When a sheet of KBiCl4 is calculated with DFT (PBEsol), the ionization potential is 7.4 eV.

When L12 MgAg3 is calculated with DFT (PBEsol) (remark: doubtful), the density of states within about 0.2 eV of the Fermi energy is 0.279 states/eV per atom and the mean Fermi velocity ⟨vF⟩ is 12.55 10⁵ m/s.

We ran PET-MAD-S 1.6 (machine-learned potential) on ordered Sn0.5Ge0.5C7 (space group Imm2) and found that its arithmetic mean of the Voigt and Reuss shear moduli is 139.3 GPa and its Young's modulus E in the Hill approximation is 358.4 GPa.

We ran DFT (PBEsol) on Th2AlAu3 (space group P-6m2) and found that its E_form is -0.7 eV atom⁻¹.